Q: What does MACE-MPA-0 (machine-learned potential) give for Fe3Co2Ni5 (space group #156)?
A: The lowest zone-centre optic mode frequency (negative when imaginary) is 34.86 1/cm.

Task: estimate the PBEsol result for SrBa2YTe4 (space group #10) (remark: without LO-TO splitting).
Answer: highest-frequency Γ mode without LO–TO splitting 147 1/cm

Q: What does HSE06+D3(BJ) give for C7H8S (space group #4) (biaxially strained by +2.4% in the (010) plane)?
A: The calculated energy gap is 4.69 eV.

Q: What does PBEsol give for Cd6S5Se (space group #157)?
A: The formation energy is -0.63 eV atom⁻¹.

Task: estimate the mBEEF result for LuHfN2 (space group #166).
Answer: formation energy -1.92 eV atom⁻¹

Q: What does PBEsol+DMFT give for RhNi7 (space group #225)?
A: The maximum long-time d-shell magnetic moment in the paramagnetic phase is 0.433 μ_B, the maximum instantaneous local moment of a d shell is 1.225 μ_B and the mass enhancement m*/m is 2.134.

Task: estimate the GAM result for MnIr4Ge6 (space group #121) (remark: not the ground state).
Answer: volume 17.9 Å3/atom

Task: estimate the PBEsol result for Co2Cu5Ni5 (space group C2/m) (-0.75% biaxial strain in the (001) plane).
Answer: magnetic moment per atom 0.45 μ_B/atom